[DFT-PBEsol] orthorhombic Au3Zn2Al (Cmmm, orthorhombic), 10 GPa: density of states within about 0.2 eV of the Fermi level = 0.201 states/eV per atom